Compound	Symmetry	Method	Remark	Result
Au(110) [Fm$\bar{3}$m]/Si$_{3}$Ge(112) [P$\bar{4}$m2] [diamond structure (110)], fit 3	-	r2SCAN+rVV10	this method failed a lab check: work of separation	work of separation 2.38 J/m²
Ru$_{2}$Si(001) [Pnma] contact on CaNb$_{2}$O$_{4}$(010) [Pbcm]	-	r2SCAN+rVV10 with HSE06 band edges	this method failed a lab check: a barrier's change between two metals on one substrate	electron barrier 2.06 eV; hole barrier 0.0294 eV
LaOF(100) [P4/nmm] covered by PaOBr$_{3}$(001) [C2/m]	-	r2SCAN+rVV10 with HSE06 band edges	-	valence offset (film less substrate) -1.22 eV; conduction offset (film less substrate) -4.81 eV
Rh(111) on WO3(001) (monoclinic tungsten trioxide structure)	-	r2SCAN+rVV10	this method failed a lab check: a work of adhesion's change between two substrates	work of separation 0.830 J/m²; work of adhesion (at most twice the metal's surface energy) 0.834 J/m²; contact angle 133 degrees
SnO$_{2}$(100) [P4$_{2}$/mnm] covered by AlF$_{3}$(01$\bar{1}$2) [R$\bar{3}$c]	-	r2SCAN+rVV10 with HSE06 band edges	-	valence offset (film less substrate) -2.33 eV; conduction offset (film less substrate) 5.57 eV
Si(110) [Fd$\bar{3}$m] covered by HoNiSb(110) [F$\bar{4}$3m]	-	r2SCAN+rVV10 with HSE06 band edges	4f levels left out	valence offset (film less substrate) 0.302 eV; conduction offset (film less substrate) -0.400 eV
MoSe$_{2}$(0001) [P6$_{3}$/mmc] covered by NaHoS$_{2}$(10$\bar{1}$4) [R$\bar{3}$m]	-	r2SCAN+rVV10 with HSE06 band edges	4f levels left out	valence offset (film less substrate) -0.406 eV; conduction offset (film less substrate) 1.30 eV
Immm K2PtS2(001) on R-3m BaTiF6(10-10)	-	r2SCAN+rVV10 with HSE06 band edges	-	valence offset (film less substrate) 5.55 eV; conduction offset (film less substrate) 1.32 eV
Pnma PdSi(111) on R-3m YOF(0001)	-	r2SCAN+rVV10 with HSE06 band edges	this method failed a lab check: a barrier's change between two metals on one substrate	electron barrier 3.22 eV; hole barrier 3.44 eV
ZrTe(10$\bar{1}$1) [P$\bar{6}$m2]/ZnO(11$\bar{2}$0) [P6$_{3}$mc]	-	r2SCAN+rVV10	-	shortest distance across 1.96 Å; interface dipole -1.27 eV
β-In0.25Ga1.75O3/β-Al0.5In0.25Ga1.25O3 on β-Al0.5In0.5GaO3(001)	-	a dielectric-dependent hybrid with spin–orbit coupling	-	electron barrier from the first layer into the second 0.324 eV; theoretical first layer's gap 4.66 eV; theoretical second layer's gap 4.90 eV
Rh(001) on Al2O3(01−12) (corundum structure)	-	r2SCAN+rVV10 with HSE06 band edges	-	electron barrier 4.47 eV
Ga$_{3}$W on HfSiO$_{4}$	-	r2SCAN meta-GGA	a learned potential made the glass	work function of the parted electrode 4.26 eV; unrelaxed work of separation 0.355 J/m²
Nb$_{4}$AlC$_{3}$(0001) [P6$_{3}$/mmc] contact on SiGe(110) [F$\bar{4}$3m]	-	r2SCAN+rVV10 with HSE06 band edges	this method failed a lab check: a barrier's change between two metals on one substrate	electron barrier 0.524 eV; hole barrier 0.484 eV
SrSe(100) [Fm$\bar{3}$m] covered by RbTmO$_{2}$(0001) [R$\bar{3}$m]	-	r2SCAN+rVV10 with HSE06 band edges	4f levels left out	valence offset (film less substrate) 2.38 eV; conduction offset (film less substrate) 4.56 eV
Ba$_{2}$In$_{2}$O$_{5}$(100) [Ima2] covered by CuAlTe$_{2}$(001) [I$\bar{4}$2d]	-	r2SCAN+rVV10 with HSE06 band edges	-	valence offset (film less substrate) 1.25 eV; conduction offset (film less substrate) 1.18 eV
AlP(110) [F$\bar{4}$3m] covered by Ag$_{5}$SbS$_{4}$(010) [Cmc2$_{1}$]	-	r2SCAN+rVV10 with HSE06 band edges	-	valence offset (film less substrate) 0.418 eV; conduction offset (film less substrate) -0.367 eV
P63/mmc Re(10-10) on Pbcn MgTe2O5(010)	-	r2SCAN+rVV10 with HSE06 band edges	this method failed a lab check: a barrier's change between two metals on one substrate	electron barrier 2.15 eV; hole barrier 1.12 eV
orthorhombic As1 Ba2 Mg1 P1	Cmc2$_{1}$	evGW0 from r2SCAN	-	least direct gap by evGW0 1.85 eV
R-3m Ba3P2O8(0001) on Fd-3m Ge(100)	-	r2SCAN+rVV10	-	work of separation 0.341 J/m²; shortest distance across 2.00 Å; interface dipole -2.13 eV
Li(110) [Im$\bar{3}$m]/B$_{6}$As(10$\bar{1}$1) [R$\bar{3}$m]	-	r2SCAN+rVV10	-	shortest distance across 2.10 Å; interface dipole -1.33 eV
Ba$_{2}$ZrS$_{4}$(001) [I4/mmm]/Al$_{2}$O$_{3}$(01$\bar{1}$2) [R$\bar{3}$c]	-	r2SCAN+rVV10	-	work of separation 1.10 J/m²; shortest distance across 2.48 Å; interface dipole -1.14 eV
WSi$_{2}$(001) [I4/mmm] contact on CuAlS$_{2}$(101) [I$\bar{4}$2d]	-	r2SCAN+rVV10 with HSE06 band edges	this method failed a lab check: a barrier's change between two metals on one substrate	electron barrier 1.68 eV; hole barrier 1.45 eV
TaMoN(001) [P4/nmm]/Ca(100) [Fm$\bar{3}$m]	-	r2SCAN+rVV10	-	work of separation 1.26 J/m²; shortest distance across 2.40 Å; contact potential -0.0281 eV
F-43m CuCl(110) on F-43m GaP(110)	-	r2SCAN+rVV10	-	work of separation 1.17 J/m²; shortest distance across 2.17 Å; interface dipole -0.178 eV
GeTe(111) [Fm$\bar{3}$m] covered by La$_{2}$O$_{2}$Se(0001) [P$\bar{3}$m1]	-	r2SCAN+rVV10 with HSE06 band edges	-	valence offset (film less substrate) -2.03 eV; conduction offset (film less substrate) 0.952 eV
NbN(100) [Fm$\bar{3}$m]/KTaO$_{3}$(110) [Pm$\bar{3}$m]	-	r2SCAN+rVV10	-	shortest distance across 2.04 Å; interface dipole -0.845 eV
MoSTe on PdS2	-	r2SCAN+rVV10 with HSE06 band edges	-	electron barrier from the lower sheet into the upper 0.677 eV
P-3m1 PtSe2(0001) on R-3m NaTlO2(10-14)	-	r2SCAN+rVV10	this method failed a lab check: work of separation	work of separation 0.418 J/m²
R-3m GaGeTe(0001) on P-3m1 CaMg2N2(0001)	-	r2SCAN+rVV10	-	work of separation 0.351 J/m²; shortest distance across 3.14 Å; interface dipole 0.622 eV
Pm-3m RbHgF3(100) on R-3c GaBO3(10-14)	-	r2SCAN+rVV10 with HSE06 band edges	-	valence offset (film less substrate) 0.483 eV; conduction offset (film less substrate) -3.60 eV
GaAs(100) [F$\bar{4}$3m] covered by KF(100) [Fm$\bar{3}$m]	-	r2SCAN+rVV10 with HSE06 band edges	-	valence offset (film less substrate) -4.49 eV; conduction offset (film less substrate) 2.60 eV